Calculated properties

crystal & method & remark & electron barrier height [eV] & hole barrier height [eV] \\
\hline
TiC(100) contact to WSSe monolayer (Se side down) & r²SCAN+rVV10 with HSE06 band edges & this method failed a lab check: a barrier's change between two contacts, against spectra & 1.195 & 0.735 \\
Cmcm CaAg(010) on P-3m1 La2O3(01-11) & r²SCAN+rVV10 with HSE06 band edges & this method failed a lab check: a barrier's change between two metals on one substrate & 1.06 & 4.21 \\
c-BN(001) covered by Ba & r²SCAN with HSE06 band edges & this method failed its lab check & 3.23 & 2.55 \\
Ga$_2$AsSb(001) covered by Mo$_2$S$_3$ & r²SCAN with HSE06 band edges & this method failed its lab check & 0.37 & 0.04 \\